{"compound": "body-centered tetragonal In", "method": "MN15-L", "calculated band gap [eV]": 0.00, "measured": "band gap 0 eV (a metal, no gap)"}
{"compound": "CuLi5O4", "space_group": "C2/m", "system": "(100)-plane biaxial strain: -1%", "method": "sX-LDA", "calculated band gap [eV]": 2.85}
{"compound": "SrMgZn2", "space_group": "Amm2", "method": "optPBE-vdW", "calculated band gap [eV]": 0.00}
{"compound": "LaLiSe2", "space_group": "R-3m", "method": "PBEsol+D3(BJ)", "calculated band gap [eV]": 1.71}
{"compound": "AlInSe3", "space_group": "R32", "system": "fixed InAlS3 cell", "method": "PBEsol", "calculated band gap [eV]": 1.19}
{"compound": "Al4As4InP", "space_group": "R3m", "system": "ε_[0001] = +0.75%, uniaxial", "method": "PBEsol", "calculated band gap [eV]": 0.76}
{"compound": "GaIn5P2Sb4", "space_group": "Cm", "method": "PBEsol", "calculated band gap [eV]": 0.00}
{"compound": "CdMg3STe3", "space_group": "R3m", "system": "fixed Mg3ZnSTe3 cell", "method": "HSE06", "calculated band gap [eV]": 2.62}
{"compound": "BrF5MnRb2", "space_group": "I4mm", "method": "r2SCAN", "calculated band gap [eV]": 2.10}
{"compound": "Hg2Se3Zn", "space_group": "P3m1", "method": "HSE06", "calculated band gap [eV]": 0.37}
{"compound": "CdMg4S4Se", "space_group": "I-4m2", "system": "(110)-plane biaxial strain: -1.5%", "method": "DD-r2SCANH", "calculated band gap [eV]": 4.57}
{"compound": "SeTe3Zn4", "space_group": "P-43m", "method": "HSE06", "calculated band gap [eV]": 2.03}
{"compound": "KCuAgBiCl6", "space_group": "R3", "method": "M08-HX", "calculated band gap [eV]": 6.72}
{"compound": "HfN3TiZr", "space_group": "C2", "method": "HSE06", "calculated band gap [eV]": 0.00}
{"compound": "Al4As6GaIn", "space_group": "P3m1", "method": "HLE17", "calculated band gap [eV]": 0.87}
{"compound": "Co2CuNb3", "space_group": "P-3m1", "system": "+2% [11-20] uniaxial strain, lateral dimensions fixed", "method": "HISS", "calculated band gap [eV]": 0.00}
{"compound": "B4Ti3", "space_group": "Immm", "method": "HSE03", "calculated band gap [eV]": 0.00}
{"compound": "Hf2S4Se4TaV", "space_group": "C2/m", "method": "HSE06+D3(BJ)", "remark": "doubtful", "calculated band gap [eV]": 0.33}
{"compound": "AsIn4P2Sb", "space_group": "I-42m", "method": "HSE06", "calculated band gap [eV]": 0.62}
{"compound": "PtSiTi", "space_group": "P-62m", "method": "rev-vdW-DF2", "calculated band gap [eV]": 0.00}
{"compound": "In2Ga3As4Bi", "space_group": "I-4m2", "method": "HSE06", "calculated band gap [eV]": 0.00}
{"compound": "AuIn3P2Se2", "space_group": "P-4m2", "method": "PBEsol", "calculated band gap [eV]": 0.00}
{"compound": "CuLa2Sc", "space_group": "P4mm", "method": "PBEsol", "calculated band gap [eV]": 0.00}
{"compound": "ClLaS", "space_group": "Pnma", "method": "PBEsol", "calculated band gap [eV]": 1.56}